YAl in Pm-3m; r2SCAN + Boltzmann transport with electron-phonon scattering (remark: this method missed its lab check on Hall coefficients for a constant mean free path; the phonons aren't converged); normal Hall coefficient at 295 K (low field, negative for n-type conduction): -3.72 ×10⁻¹⁰ m³/C; phonon-limited μH(295 K): 17 cm2/V·s